DFT results

## TlHCl2 (P21/m)
GGA-PBEsol results
CBM effective mass: 0.52 m₀

## BeCd₄Se₂S₃ (C2)
mTASK results
CBM effective mass: 0.22 m₀

## AlNbO₄ (C2/c)
HSEsol results
remark: doubtful
CBM effective mass: 4.11 m₀

## BaSrMgAs₂ (Cmc2₁)
r²SCAN results
CBM effective mass: 0.36 m₀